Computed values

gaseous Rh(acac), name: (acetylacetonato)rhodium by ωB97X-D3(BJ) (remark: a ground state's spin is unsure) => Rh-O distance (center to ligand) 1.991 Å, O-Rh-O angle 98 degrees
the transition state of the gas-phase silylation Rh(acac)(cod) + SiH4 → Rh(SiH3)(cod) + Hacac, singlet path, step 2 of 2; Hacac: acetylacetone (enol), acac: acetylacetonate, cod: 1,5-cyclooctadiene by ωB97X-D3(BJ) => Rh-O distance (bond that the reaction breaks) 2.01 Å, Rh-O Mayer bond order (bond that the reaction breaks) 0.44, H-Si distance (bond that the reaction breaks) 2.25 Å, H-Si Mayer bond order (bond that the reaction breaks) 0.12, Rh-Si distance (bond that the reaction forms) 2.28 Å, Rh-Si Mayer bond order (bond that the reaction forms) 0.94
gaseous Rh(acac)(C4H6), C4H6: butadiene, acac: acetylacetonato by PBE0-D3(BJ) => Rh-O distance (centre to ligand) 2.033 Å, shortest Rh-C distance (centre to ligand) 2.066 Å, longest Rh-C distance (centre to ligand) 2.110 Å, intrinsic atomic orbital charge on the central Rh 0.67 e, Bader charge on the central Rh 0.72 e
the transition state of the gas-phase silylation Rh(C2H4)2(acac) + Si2H6 → Rh(C2H4)2(SiH3) + SiH3OC(CH3)(CHC(CH3)(O)), singlet path, step 2 of 2; acac: acetylacetonate by ωB97X-D3(BJ) => Rh-O distance (bond that the reaction breaks) 2.21 Å, Rh-O Mayer bond order (bond that the reaction breaks) 0.40, Si-Si distance (bond that the reaction breaks) 3.03 Å, Si-Si Mayer bond order (bond that the reaction breaks) 0.10, Rh-Si distance (bond that the reaction forms) 2.27 Å, Rh-Si Mayer bond order (bond that the reaction forms) 0.96
gas-phase protolysis Rh(acac)3 + CH3OH → Rh(CH3O)(acac)2 + Hacac, Hacac: acetylacetone (enol), acac: acetylacetonate by ωB97X-D3(BJ) => Rh-O distance (reacting bond in the first reactant) 2.00 Å, Rh-O Mayer bond order (reacting bond in the first reactant) 1.11, Hirshfeld charge on the Rh in the first reactant 0.56 e, H-O distance (reacting bond in the second reactant) 0.96 Å, H-O Mayer bond order (reacting bond in the second reactant) 0.98
gas-phase ligand exchange Rh(acac)(cod) + SiH2Cl2 → Rh(cod)Cl + SiH2ClOC(CH3)(CHC(CH3)(O)), acac: acetylacetonate, cod: 1,5-cyclooctadiene by ωB97X-D3(BJ) => Rh-O distance (reacting bond in the first reactant) 2.05 Å, Rh-O Mayer bond order (reacting bond in the first reactant) 0.70, Hirshfeld charge on the Rh in the first reactant 0.34 e, Si-Cl distance (reacting bond in the second reactant) 2.04 Å, Si-Cl Mayer bond order (reacting bond in the second reactant) 1.18, Hirshfeld charge on the Si in the second reactant 0.35 e
reactant complex of the gas-phase ligand exchange Rh(acac)(cod) + Al(CH3)3 → Rh(CH3)(cod) + Al(acac)(CH3)2, singlet; acac: acetylacetonate, cod: 1,5-cyclooctadiene by ωB97X-D3(BJ) => Rh-O distance (bond that the reaction breaks) 2.10 Å, Rh-O Mayer bond order (bond that the reaction breaks) 0.53, Al-C distance (bond that the reaction breaks) 1.98 Å, Al-C Mayer bond order (bond that the reaction breaks) 1.03, Rh-C distance (bond that the reaction forms) 3.11 Å, Rh-C Mayer bond order (bond that the reaction forms) 0.06
reaction of Rh(CH$_2$CHCH$_2$)(CO)$_2$ with CH$_3$OH to form Rh(CH$_3$O)(CO)$_2$ and CH$_3$CHCH$_2$ in the gas phase by ωB97X-D3(BJ) => Rh-O distance (new bond in the first product) 1.88 Å, Rh-O Mayer bond order (new bond in the first product) 0.69, Hirshfeld charge on the Rh in the first product 0.31 e, H-C distance (new bond in the second product) 1.10 Å, H-C Mayer bond order (new bond in the second product) 0.96